Simulation summary

Pd3In in Pm-3m, Ta_In, 1 in 8
functional: HSE06
density of states N(E) averaged over approximately E_F ± 0.4 eV: 0.418 states/eV per atom

Nb2CuSi2 (100) surface in Immm, 12.8 Å film
functional: HSE06
computed energy band gap: 0.00 eV